DFT results

| Formula | Space group | System | Theory | Surface energy [J/m2] |
|---|---|---|---|---|
| Cu2HgSiS4 | Pmn2_1, orthorhombic | (010) surface | DFT (r2SCAN) | 0.2 |
| CaSn2O3 | Pnma, orthorhombic | (102) surface | DFT (r2SCAN) | 0.6 |
| PrTi6Sb7O24 | P1, triclinic | (010) surface | DFT (r2SCAN) | 0.9 |
| ZrAl2 | Fd-3m, cubic | (311) surface | DFT (r2SCAN) | 1.8 |